With GGA-PBEsol, we obtain for InMgRh<sub>2</sub> in No. 123 (remark: without LO-TO splitting) a highest zone-center phonon of 295 cm⁻¹.

With GGA-PBEsol, we obtain for ordered Cd<sub>0.5</sub>Hg<sub>0.25</sub>Zn<sub>0.25</sub>Se in No. 8 (remark: without LO-TO splitting) a highest zone-center phonon of 208 cm⁻¹.